formula; symmetry; case; functional; remark; result; experiment
LiHg3; P6_3/mmc, No. 194; -; PBEsol; -; heat of formation -0.26 eV per atom; formation enthalpy -0.2928 eV/atom
HfGe; Pnma; -; PBEsol; -; atomic volume 17.8 Å3/atom; -
MoRhP; Pnma, No. 62; -; r²SCAN+rVV10; -; "shear modulus 115 GPa; Young's modulus 300 GPa"; -
Zr2Ir3Si4; Cmce, No. 64; -; r²SCAN; -; atomic volume 15.2 Å3/atom; -
La3Mn2Sb3O14; R-3m, No. 166; -; r²SCAN+U; -; atomic volume 13.4 Å3/atom; -
GeBrF; Pnma; -; r²SCAN+rVV10; -; atomic volume 23.5 Å3/atom; -
samarium orthoniobate; C2/c, No. 15; neutral missing O atom (v(O)); r²SCAN; 4f moments left out; vacancy-induced change in total magnetic moment 0.00 Bohr magnetons; -
alpha-LAH; P2_1/c, No. 14; -; derived from HSE06, and from the study of self-trapping (r²SCAN, with the carrier's self-interaction removed); -; calculated band-gap energy reduced by the depth of the small hole polaron level 2.83 eV; -
Dy3Au4Zn2; Amm2; -; r²SCAN+rVV10; -; atomic volume 20.3 Å3/atom; -
LaIn3S6; P2_1/m, No. 11; -; r²SCAN; -; "density ρ 4.96 g cm⁻³; energy relative to competing phases 31 meV/atom; cohesive energy per atom 4.05 eV per atom"; LaIn3S6 (orthorhombic, Pbam): density 4.1 g/cm³ (directly measured density)
ScNiB2; Pnma, No. 62; -; r²SCAN; -; "density ρ 5.06 g cm⁻³; energy relative to competing phases 94 meV/atom; cohesive energy per atom 5.88 eV per atom; density of states at the Fermi energy 0.44 per eV per atom"; -
CuAlSeS; I2_12_12_1, No. 24; -; HSE06+D3; -; heat of formation -0.85 eV per atom; -
Y4BiTe3; I4/mmm, No. 139; -; r²SCAN+rVV10; -; "elongation of the equilibrium morphology 1; Wulff shape flatness 1.106; largest {hkl} Wulff area fraction 64 %; Wulff-shape surface energy Σγ_hkl A_hkl/ΣA_hkl 0.59 J m-2; formation energy ΔEf for a 5 nm crystallite -1.295 eV per atom"; -
BaAgSeF(1 1 2) surface; P4/nmm, No. 129; -; r²SCAN; -; surface energy 0.56 J m-2; -
Ta5Si3N; P6_3/mcm, No. 193; dilute-limit Cr incorporation; r²SCAN; -; "enthalpy of dissolution per Cr atom -0.16 eV; enthalpy of solution of Cr at saturation -0.05 eV; Cr impurity relaxation volume Ω_rel -5.0 Å³"; -
Ag3PdF6; P21/c; -; r²SCAN; -; "shear modulus 9 GPa; Young's modulus 25 GPa"; -